{"compound": "Te3Se5", "space_group": "Pm-3m", "method": "SevenNet-l3i5 (machine-learned potential)", "remark": "doubtful: the cell and its end members may not have kept one structure", "mixing energy relative to Te and Se in the Pm-3m structure [meV/atom]": -15.47}